Simulation summary

| Crystal | Space group | System | Method | Lattice thermal conductivity along c at 400 K by the Boltzmann equation in r2SCAN [W/(m K)] |
|---|---|---|---|---|
| In4Rb9As7 | P-1 | temperature: 400 | r2SCAN+rVV10 | 0.34 |